Simulation summary

Q: What does HISS give for a regular C-C bond with added 2 F near the interface of SiO2 on the polar faces of 4H-SiC (model 4) (depth 1.1 Å in the 4H-SiC, SiO2 on Si-face (0001), interface 1) (remark: one site in one model; the passivant doesn't stay bonded at the defect; the defect moves or rebonds away from this site; the same calculation in HSE06 missed its lab check)?
A: The trap energy E_T − E_V for the +2/+1 transition, with E_V of 4H-SiC is 0.34 eV, the trap energy E_T − E_V for the +1/0 transition, with E_V of 4H-SiC is 0.45 eV and the trap energy E_T − E_V for the 0/-2 transition, with E_V of 4H-SiC is 2.21 eV.